Calculated properties

We ran PET-OMat-S (machine-learned potential) on a neutral Pd-on-Fe antisite in FePd7 (Fm-3m) (32-atom cell, Fe-rich) and found that its formation energy is 0.25 eV.
When a neutral Cs vacancy in CsCuZrSe3 (Cmcm) (36-atom cell, from the pure elements) is calculated with MACE-MPA-0 (machine-learned potential), the formation energy is 2.09 eV.
We ran r²SCAN on a neutral vacant copper site (Vac<sub>Cu</sub>) in tetragonal Ta<sub>3</sub>Cu<sub>2</sub> (I4/mmm) (25-atom host supercell, Cu-rich regime) and found that its formation energy is 1.60 eV.
We ran GGA-PBEsol on a neutral Mo-on-Nb antisite (next to 6 Nb and 2 W) in TaNb3W3Mo (R3m) (32-atom cell, from the pure elements) and found that its formation energy is -0.24 eV.
We ran GGA-PBEsol on neutral lithium in an interstitial position (Li<sub>i</sub>) in monoclinic ordered Mg<sub>0.375</sub>Cd<sub>0.625</sub>S<sub>0.75</sub>Se<sub>0.25</sub> (Cm) (vs. pure elements, 32 atoms/cell) and found that its formation energy is 0.21 eV.
We ran r²SCAN on a neutral arsenic antisite on the gallium site (As<sub>Ga</sub>) (site 3 of 4) in trigonal In<sub>2</sub>Ga<sub>4</sub>PAs<sub>5</sub> (P3m1) (vs. pure elements, 36 atoms/cell) and found that its formation energy is 2.18 eV.
When a neutral vacant nickel site (Vac<sub>Ni</sub>) (site 2 of 3) in tetragonal La<sub>2</sub>Ni<sub>3</sub>P<sub>4</sub> (P-4m2) (vs. pure elements, 36 atoms/cell) is calculated with PET-OMat-S (machine-learned potential), the formation energy is 0.97 eV.
When a neutral vacant aluminum site (Vac<sub>Al</sub>) in tetragonal ordered In<sub>0.75</sub>Al<sub>0.25</sub>P (I-42m) (vs. pure elements, 32 atoms/cell) is calculated with MACE-MPA-0 (machine-learned potential), the formation energy is 3.73 eV.
We ran r2SCAN+D3(BJ)-ATM on a neutral vanadium antisite on the zirconium site (site 1 of 2) in tetragonal Zr<sub>2</sub>Ti<sub>2</sub>VN<sub>5</sub> (I4mm) (vs. pure elements, 50 atoms/cell) and found that its formation energy is -0.05 eV.
We ran PBEsol+D3(BJ) on a neutral Sn-on-Ca antisite (8-fold site) in Ca2SnS4 (Ama2) (28-atom cell, from the pure elements) (remark: doubtful: it includes the strain energy of another functional's geometry) and found that its formation energy is 3.61 eV.
We ran r²SCAN on a neutral vacant arsenic site (Vac<sub>As</sub>) in rhombohedral NaZr<sub>2</sub>AsTe<sub>2</sub> (R-3m) (vs. pure elements, 24 atoms/cell) and found that its formation energy is 4.31 eV.
When a neutral ytterbium antisite on the potassium site (Yb<sub>K</sub>) in trigonal CsK<sub>2</sub>YbP<sub>2</sub>O<sub>8</sub> (P-3m1) (vs. pure elements, 28 atoms/cell) is calculated with r²SCAN (remark: doubtful: the result may have an error that comes from the set-up or the analysis), the formation energy is -4.67 eV.
When a neutral vacant titanium site (Vac<sub>Ti</sub>) (site 1 of 2) in monoclinic ordered Hf<sub>0.2</sub>Ti<sub>0.8</sub>C (C2/m) (vs. pure elements, 30 atoms/cell) is calculated with HSE (remark: doubtful: it includes the strain energy of another functional's geometry), the formation energy is 10.27 eV.
When a neutral vacant barium site (Vac<sub>Ba</sub>) in rhombohedral Ba<sub>3</sub>Au<sub>4</sub> (R-3) (28-atom host supercell, Au-rich regime) is calculated with GGA-PBEsol, the formation energy is 0.44 eV.
We ran r²SCAN on a neutral silicon antisite on the titanium site (Si<sub>Ti</sub>) (next to 3 Ni, 7 Si and 2 Ti) in monoclinic HfTi<sub>3</sub>Ni<sub>3</sub>Si<sub>5</sub> (Pm) (vs. pure elements, 24 atoms/cell) (remark: doubtful: a reported test of magnetic order or of stability may not show what is said of it) and found that its formation energy is -0.09 eV.
We ran TM on a neutral Bi vacancy in Ba2Cu3BiO6 (P4/mmm) (48-atom cell, from the pure elements) (remark: doubtful: it includes the strain energy of another functional's geometry) and found that its formation energy is 4.35 eV.